First-principles data

Q: What does DFT-PBE give for PrNiGe [I4₁md]?
A: The shear modulus of elasticity is 35 GPa and the modulus of elasticity in tension is 93 GPa.